bare Cu(111) versus amorphous SiO2 with 4.1 OH per nm², initial uptake of HfCl4 after the inhibitor HCOOH (100 Pa; a layer with a one-molecule gap in each cell wherever it stays), precursor at 10 Pa; transition-state theory on rev-vdW-DF2//r²SCAN+rVV10 (no better than guessing on published processes) (remark: this method missed its lab check on sticking probabilities; first steps on ideal surfaces, not a film's selectivity; one patch of a glass that a learned potential made; the limits are for a further step that takes 1 s or no time; the slab has a lower form; this approach missed its lab check on selectivity; uptake on SiO2 may be too low); lower limit of log10 of the uptake-rate ratio Cu(111)/SiO2 at 350 °C -8.8; upper bound for the uptake rate on Cu(111) relative to that on SiO2, as log10, at 350 °C 2.2